DFT results

Q: What does TPSS give for the strontium calcium nitride SrCaN12 (No. 22) (remark: doubtful: it includes the strain energy of another functional's geometry)?
A: The ΔE_mix vs. Fddd SrN6 and Fddd CaN6 is 1.877 meV/atom.